Simulation summary

Q: What does r2SCAN+rVV10 give for a shorted capacitor of polar (Pca21) Hf0.5Zr0.5O2 (001) between Mo(110) electrodes (8 cation planes thick, ordered alloy, bcc Mo strained to fit the film, abrupt single-domain model, polarization counted from cubic fluorite, with Zn in place of all the outermost cations and 1 O removed for each outermost cation at its top interface, polarized toward the top interface, at the interface that the polarization points away from) (remark: not checked against measurements; the film became distorted at an interface)?
A: The number of contacts per unit area between film O and electrode Mo atoms is 18.9 per nm², the minimum O(film)–Mo(electrode) interatomic distance d_min is 2.07 Å, the mean interfacial bond length between film O and electrode Mo is 2.18 Å, the number of contacts per unit area between film Zr and electrode Mo atoms is 13.9 per nm², the minimum Zr(film)–Mo(electrode) interatomic distance d_min is 2.94 Å and the mean interfacial bond length between film Zr and electrode Mo is 3.41 Å.